DFT results

We ran GGA-PBEsol on SnZnPt (space group F-43m) and found that its cell volume per atom is 19.3 Å3/atom.

When LiCs₂AsO₄ (space group Cmc2₁) is calculated with r²SCAN, the net magnetization is 0.00 μB/atom.

We ran r²SCAN+rVV10 on BaRhSb2 (space group Cmcm) and found that its E_f is -0.89 eV atom⁻¹.

When NbLi₃S₄ (space group Pm-3m) is calculated with r²SCAN, the net magnetization is 0.05 μB/atom.

We ran r²SCAN+rVV10 on K2Be2TeS4 (space group Cccm) and found that its ε(0) is 19.0.

We ran r²SCAN on SnMgAc₂O₆ (space group P2₁/c) (temperature: 300) and found that its κL along the highest-κ direction at room temperature (r2SCAN, BTE) is 3.96 W/m·K, its lowest directional κL at room temperature (r2SCAN, phonon BTE) is 3.10 W/m·K, its lattice thermal conductivity anisotropy ratio κ_max/κ_min at room temperature (BTE, r2SCAN) is 1.28, its Tr(κL)/3 of the isotopically pure material at room temperature (BTE, r2SCAN functional) is 3.59 W/m·K, its mean fractional phonon linewidth ⟨Γ/ω⟩ at room temperature from r²SCAN is 3.0 % and its r2SCAN BTE coherent share of κ_lat at room temperature is 11 %.

When LiNiSb (space group P-43m) is calculated with r²SCAN, the E_f is -0.41 eV atom⁻¹.

We ran r²SCAN on AlAsO3 (space group Pnma) and found that its ε(0) is 21.1.

We ran r²SCAN on AuLa (space group Pnma) and found that its density is 10.10 g/cm^3, its signed distance to the hull of all other phases (positive above) is -75 meV per atom, its cohesive energy is 4.57 eV atom⁻¹ and its electronic DOS g(EF) is 0.72 per eV per atom.

We ran DFT-LDA on PdSiSe (space group P2₁3) and found that its E_f is -0.49 eV atom⁻¹.

We ran r²SCAN+D4 on BiAgSeS (space group Cc) and found that its density is 7.44 g/cm^3 and its signed distance to the hull of all other phases (positive above) is 34 meV per atom.

When AgLi₂Na₂Cl₅ (space group Immm) is calculated with r²SCAN+rVV10, the E_f is -1.82 eV atom⁻¹.